When an InGaNAs(11-20) slab (P3m1, trigonal) (thickness t = 7.4 Å) is calculated with DFT-PBE, the ⟨d_NN⟩ is 2.170 angstrom, the separation of the film's two opposite outermost atomic planes is 6.952 angstrom and the minimum distance between any two atoms is 1.924 angstrom.
We ran DFT-PBE on a Cd2MgSeTe2(11-20) slab (P3m1, trigonal) (thickness t = 4.5 Å) and found that its ⟨d_NN⟩ is 2.667 angstrom, its separation of the film's two opposite outermost atomic planes is 2.971 angstrom and its minimum distance between any two atoms is 2.542 angstrom.
We ran DFT-PBE on a hexagonal GST124(10-11) slab (thickness t = 3.7 Å) and found that its ⟨d_NN⟩ is 2.917 angstrom, its separation of the film's two opposite outermost atomic planes is 3.915 angstrom and its minimum distance between any two atoms is 2.878 angstrom.
When a TiNbSi4(010) slab (Amm2, orthorhombic) (thickness t = 5.3 Å) is calculated with DFT-PBE, the ⟨d_NN⟩ is 2.495 angstrom, the separation of the film's two opposite outermost atomic planes is 3.825 angstrom and the minimum distance between any two atoms is 2.380 angstrom.
When a two-dimensional structure of NbSeSBr2 (P-1, triclinic) (layer count 2) is calculated with PBE+D3(BJ), the ⟨d_NN⟩ is 2.457 angstrom, the thickness t measured between outermost atomic centres is 10.99 angstrom and the avg. interlayer spacing is 6.607 angstrom.
When an α-cristobalite silicon dioxide(001) slab (thickness t = 8.7 Å) is calculated with DFT-PBEsol, the ⟨d_NN⟩ is 1.602 angstrom, the separation of the film's two opposite outermost atomic planes is 7.872 angstrom and the minimum distance between any two atoms is 1.529 angstrom.
When a BiSbSe3(100) slab (Pnma, orthorhombic) (thickness t = 5.8 Å) is calculated with DFT-PBEsol, the ⟨d_NN⟩ is 2.687 angstrom, the separation of the film's two opposite outermost atomic planes is 5.323 angstrom and the minimum distance between any two atoms is 2.569 angstrom.
We ran PBE+D3(BJ) on a two-dimensional structure of SnSeS (P1, triclinic) (layer count 2) and found that its ⟨d_NN⟩ is 2.627 angstrom, its thickness t measured between outermost atomic centres is 9.205 angstrom and its avg. interlayer spacing is 5.957 angstrom.
When a NbMo(010) slab (Cmmm, orthorhombic) (thickness t = 9.2 Å) is calculated with DFT-PBE, the ⟨d_NN⟩ is 2.732 angstrom, the separation of the film's two opposite outermost atomic planes is 6.914 angstrom and the minimum distance between any two atoms is 2.686 angstrom.
We ran DFT-PBEsol on the (100) surface of RuVO4 (Cmmm) (9.8 Å film) and found that its ⟨d_NN⟩ is 1.879 angstrom, its separation of the film's two opposite outermost atomic planes is 8.927 angstrom and its minimum distance between any two atoms is 1.775 angstrom.
We ran DFT-PBEsol on an AuSn2(001) slab (I4/mmm, tetragonal) (thickness t = 12.9 Å) and found that its ⟨d_NN⟩ is 2.971 angstrom, its separation of the film's two opposite outermost atomic planes is 10.25 angstrom and its minimum distance between any two atoms is 2.955 angstrom.
We ran PBE+D3(BJ) on a two-dimensional structure of BiSbSeTe2 (R3m, rhombohedral) (layer count 2) and found that its ⟨d_NN⟩ is 2.975 angstrom, its thickness t measured between outermost atomic centres is 17.17 angstrom and its avg. interlayer spacing is 9.843 angstrom.
We ran DFT-r2SCAN on the (110) surface of γ-CuI (F-43m) (6.3 Å film) and found that its ⟨d_NN⟩ is 2.554 angstrom, its separation of the film's two opposite outermost atomic planes is 4.670 angstrom and its minimum distance between any two atoms is 2.544 angstrom.
We ran rev-vdW-DF2 on a two-dimensional structure of PbV2O6 (lead metavanadate) (C2/m, monoclinic) (1L nanosheet) and found that its ⟨d_NN⟩ is 1.791 angstrom, its thickness t measured between outermost atomic centres is 8.849 angstrom, its length of lattice vector a is 3.698 angstrom and its b-axis length is 15.13 angstrom.
When a two-dimensional structure of FeSe (iron(II) selenide) (P4/nmm, tetragonal) (layer count 2) is calculated with rev-vdW-DF2 (remark: doubtful), the ⟨d_NN⟩ is 2.300 angstrom, the thickness t measured between outermost atomic centres is 8.313 angstrom and the avg. interlayer spacing is 5.499 angstrom.
We ran DFT-PBEsol on a MnFeNi2(110) slab (Pmmm, orthorhombic) (thickness t = 8.1 Å) (remark: not the ground state) and found that its ⟨d_NN⟩ is 2.414 angstrom, its separation of the film's two opposite outermost atomic planes is 6.561 angstrom and its minimum distance between any two atoms is 2.389 angstrom.
We ran DFT-PBE on a CsCl-type ZrOs(110) slab (thickness t = 7.0 Å) and found that its ⟨d_NN⟩ is 2.787 angstrom, its separation of the film's two opposite outermost atomic planes is 4.695 angstrom and its minimum distance between any two atoms is 2.728 angstrom.
When a slab cut parallel to the (010) plane of TiAl2 (thickness ~12 Å, Ru replacing the outermost Al atoms) is calculated with DFT-PBEsol, the ⟨d_NN⟩ is 2.684 angstrom, the thickness t measured between outermost atomic centres is 10.14 angstrom and the distance from a substituent to the closest unsubstituted atom of the slab is 2.601 angstrom.
We ran DFT-PBEsol on the (110) facet of CuSe (copper monoselenide) (F-43m, cubic) (thickness t = 5.7 Å) and found that its ⟨d_NN⟩ is 2.299 angstrom, its separation of the film's two opposite outermost atomic planes is 4.204 angstrom and its minimum distance between any two atoms is 2.277 angstrom.
We ran DFT-PBEsol on the (001) surface of Ni3Al4 (C2/m) (9.1 Å film) and found that its ⟨d_NN⟩ is 2.377 angstrom, its separation of the film's two opposite outermost atomic planes is 7.417 angstrom and its minimum distance between any two atoms is 2.340 angstrom.
When a CoNi(10-10) slab (R-3m, rhombohedral) (thickness t = 4.2 Å) is calculated with DFT-PBEsol, the ⟨d_NN⟩ is 2.345 angstrom, the separation of the film's two opposite outermost atomic planes is 3.205 angstrom and the minimum distance between any two atoms is 2.325 angstrom.
When a two-dimensional structure of Sb4S3Te3 (Cm, monoclinic) (layer count 2) is calculated with PBE+D3(BJ), the ⟨d_NN⟩ is 2.802 angstrom, the thickness t measured between outermost atomic centres is 16.95 angstrom and the avg. interlayer spacing is 9.698 angstrom.
We ran DFT-PBEsol on a (100) film of AlCu (about 11 Å thick, with Ti for the outermost Al) and found that its ⟨d_NN⟩ is 2.546 angstrom, its thickness t measured between outermost atomic centres is 9.758 angstrom and its distance from a substituent to the closest unsubstituted atom of the slab is 2.679 angstrom.
When the (100) surface of InI (Cmcm) (7.1 Å film) is calculated with DFT-r2SCAN, the ⟨d_NN⟩ is 3.110 angstrom, the separation of the film's two opposite outermost atomic planes is 4.686 angstrom and the minimum distance between any two atoms is 2.972 angstrom.
We ran DFT-r2SCAN on an alpha-tantalum hemicarbide(10-10) slab (thickness t = 13.4 Å) and found that its ⟨d_NN⟩ is 2.162 angstrom, its separation of the film's two opposite outermost atomic planes is 12.14 angstrom and its minimum distance between any two atoms is 2.099 angstrom.
When a HfTiN(100) slab (Cmmm, orthorhombic) (thickness t = 3.5 Å) is calculated with DFT-PBEsol, the ⟨d_NN⟩ is 2.093 angstrom, the separation of the film's two opposite outermost atomic planes is 2.547 angstrom and the minimum distance between any two atoms is 2.015 angstrom.
We ran DFT-PBEsol on a slab cut parallel to the (110) plane of ScVSi4 (slab thickness of about 8 Å, indexed in the ordered cell, Sc atoms nearest the surface replaced with Y) (remark: doubtful: the cells may differ in a second way, such as a distortion that only some of them made, so their differences needn't come from the stated change) and found that its ⟨d_NN⟩ is 2.441 angstrom, its thickness t measured between outermost atomic centres is 7.436 angstrom and its distance from a substituent to the closest unsubstituted atom of the slab is 2.785 angstrom.
When a (11-20) film of Bi (about 9 Å thick, with Sn for the outermost Bi) is calculated with DFT-PBEsol, the ⟨d_NN⟩ is 3.046 angstrom, the thickness t measured between outermost atomic centres is 6.443 angstrom and the distance from a substituent to the closest unsubstituted atom of the slab is 3.046 angstrom.
We ran DFT-PBEsol on a TaNbSb2(010) slab (Imm2, orthorhombic) (thickness t = 9.3 Å) and found that its ⟨d_NN⟩ is 2.751 angstrom, its separation of the film's two opposite outermost atomic planes is 7.824 angstrom and its minimum distance between any two atoms is 2.600 angstrom.
When the (10-10) facet of sudburyite (palladium antimonide) (P6_3/mmc, hexagonal) (thickness t = 14.1 Å) is calculated with DFT (LDA), the ⟨d_NN⟩ is 2.681 angstrom, the separation of the film's two opposite outermost atomic planes is 12.58 angstrom and the minimum distance between any two atoms is 2.656 angstrom.
We ran DFT-PBEsol on the (001) facet of TaSi2 (tantalum disilicide) (I4/mmm, tetragonal) (thickness t = 8.2 Å) and found that its ⟨d_NN⟩ is 2.542 angstrom, its separation of the film's two opposite outermost atomic planes is 6.329 angstrom and its minimum distance between any two atoms is 2.529 angstrom.
We ran rev-vdW-DF2 on a two-dimensional structure of MnP2SnS6 (C2, monoclinic) (layer count 2) and found that its ⟨d_NN⟩ is 2.189 angstrom, its thickness t measured between outermost atomic centres is 9.861 angstrom and its avg. interlayer spacing is 6.494 angstrom.